Simulation summary

When Sr2ScPO6 (space group Fm-3m) is calculated with GGA-PBEsol, the volume is 11 Å3/atom.